DFT results

compound	space group	system	functional	result	lab value
Ag3SeF	R3	on the lattice of Ag3SF	DD-r2SCANH	computed direct band gap 1.872 eV	-
Rb3LaBr6	C2/m	-	GGA-PBEsol	computed direct band gap 4.160 eV	-
MgCu<sub>2</sub>GeTe<sub>4</sub>	I-42m	in the MgCu<sub>2</sub>SiTe<sub>4</sub> lattice	HSE06	computed direct band gap 0.979 eV	-
NaSbSe2	R-3m	+1.5% biaxial strain in the (11-20) plane	HSE06	computed direct band gap 1.487 eV; total energy per atom referenced to zero strain 2.807 meV atom⁻¹; average in-plane normal stress (+ tensile, − compressive) 1.133 GPa	unstrained NaSbSe2 (Fm-3m): band gap = 1.3 eV (298 K, approximate)
RbCdIrBr4Cl2	C2	+1.2% biaxial strain in the (100) plane	LDA	computed direct band gap 1.765 eV	-
stannite Cu<sub>2</sub>CdSnSe<sub>4</sub>	I-42m	-	HSE06	computed direct band gap 0.620 eV	band gap = 0.9 eV (stannite, 298 K)
ordered ZnSe<sub>0.8</sub>Te<sub>0.2</sub>	I-4m2	-	HSEsol	computed direct band gap 2.022 eV	-
orthorhombic LaTaO<sub>4</sub>	-	biaxially strained by +3% in the (100) plane	DD-RSH-CAM	computed direct band gap 6.631 eV	-
Ba<sub>2</sub>SnS<sub>4</sub>	Ama2	-	HSE06	computed direct band gap 3.550 eV; hole conductivity effective mass (directional harmonic mean) 0.820 m_e	-
MgO	-	+0.8% strain applied along the [110] axis	GW (G0W0 from r2SCAN)	computed direct band gap 7.651 eV	unstrained MgO (rocksalt, Fm-3m): band gap = 7.5 eV (direct)
Na<sub>3</sub>PSe<sub>3</sub>S	R3m	-	PBEsol0	computed direct band gap 3.005 eV	-
Zn<sub>4</sub>O<sub>3</sub>S	I-42m	8 GPa	DD-r2SCANH	computed direct band gap 3.131 eV	-